Simulation summary

IrAl6Si2 (space group P-62m)
functional: r2SCAN
volume: 16.0 Å³ per atom